DFT results

compound; functional; result
oxygen on Rh(111) at +3% strain; HSE06 (our DFT code, free layers: 2, k points: 12, layers: 4); "O adatom adsorption energy (1/4 ML) -2.02 eV; work function change at 1/4 ML 0.64 eV"
O adlayer on a monolayer Tc film atop Co on the Ru(0001) substrate; the mean of r2SCAN and BEEF-vdW; "O adatom adsorption energy (1/4 ML) -3.76 eV; incremental adsorption energy of O from 1/4 to 1/2 ML coverage -3.44 eV; energy of adsorption of additional oxygen from 1/2 up to 1 monolayer coverage -3.01 eV; work function change at 1/4 ML 0.15 eV; out-of-plane O vibration frequency at 1/4 monolayer 509 cm-1; energy cost of switching the first and second atomic layers with O on the surface 0.12 eV per atom"
atomic oxygen on the Tc monolayer supported on Ir/Mo(110) at a strain of -3%; r2SCAN (our DFT code, free layers: 2, k points: 12, layers: 4); O adatom adsorption energy (1/4 ML) -6.12 eV
O/Pt(1 ML)/Pd/Pt(111) system subjected to +4% strain; the mean of r2SCAN and BEEF-vdW; "O adatom adsorption energy (1/4 ML) -1.56 eV; incremental adsorption energy of O from 1/4 to 1/2 ML coverage -1.00 eV; energy of adsorption of additional oxygen from 1/2 up to 1 monolayer coverage 0.06 eV; work function change at 1/4 ML 0.07 eV; out-of-plane O vibration frequency at 1/4 monolayer 365 cm-1; energy cost of switching the first and second atomic layers with O on the surface -0.012 eV per atom"
oxygen on the (0001) face of osmium subjected to +3% strain; r2SCAN (VASP, free layers: 2, k points: 12, layers: 4); "O adatom adsorption energy (1/4 ML) -2.88 eV; incremental adsorption energy of O from 1/4 to 1/2 ML coverage -2.29 eV; energy of adsorption of additional oxygen from 1/2 up to 1 monolayer coverage -1.80 eV"
oxygen on the (111) face of copper subjected to +5% strain; HSE06 (our DFT code, free layers: 2, k points: 12, layers: 4); "O adatom adsorption energy (1/4 ML) -1.37 eV; work function change at 1/4 ML 1.18 eV"
oxygen on a monolayer of Re on Ir on Re(0001) at +6% strain; the mean of r2SCAN and BEEF-vdW; "O adatom adsorption energy (1/4 ML) -3.88 eV; incremental adsorption energy of O from 1/4 to 1/2 ML coverage -3.63 eV; energy of adsorption of additional oxygen from 1/2 up to 1 monolayer coverage -3.31 eV; work function change at 1/4 ML 0.02 eV; out-of-plane O vibration frequency at 1/4 monolayer 470 cm-1; energy cost of switching the first and second atomic layers with O on the surface 0.42 eV per atom"
oxygen on a monolayer of Rh on Ru(0001) at +4% strain; r2SCAN (our DFT code, free layers: 2, k points: 12, layers: 4); "O adatom adsorption energy (1/4 ML) -2.12 eV; work function change at 1/4 ML 0.36 eV"
chemisorbed O on 1 ML Ni/Cu(111) strained by -1%; RPA (GPAW); O adatom adsorption energy (1/4 ML) -1.92 eV
chemisorbed O on 1 ML Co/Ni(111) strained by -2%; the mean of r2SCAN and BEEF-vdW; "O adatom adsorption energy (1/4 ML) -2.49 eV; incremental adsorption energy of O from 1/4 to 1/2 ML coverage -1.45 eV; energy of adsorption of additional oxygen from 1/2 up to 1 monolayer coverage -0.63 eV; energy cost of switching the first and second atomic layers with O on the surface 0.079 eV per atom"
monolayer Ru/Re(0001) surface with adsorbed oxygen; the mean of r2SCAN and BEEF-vdW; "O adatom adsorption energy (1/4 ML) -2.96 eV; incremental adsorption energy of O from 1/4 to 1/2 ML coverage -2.24 eV; energy of adsorption of additional oxygen from 1/2 up to 1 monolayer coverage -1.77 eV; work function change at 1/4 ML 0.54 eV; out-of-plane O vibration frequency at 1/4 monolayer 478 cm-1; energy cost of switching the first and second atomic layers with O on the surface -0.10 eV per atom"
oxygen on a monolayer of Cu on Ru(0001) at +3% strain; BEEF-vdW (VASP); "O adatom adsorption energy (1/4 ML) -1.75 eV; incremental adsorption energy of O from 1/4 to 1/2 ML coverage -0.74 eV; energy of adsorption of additional oxygen from 1/2 up to 1 monolayer coverage 0.47 eV"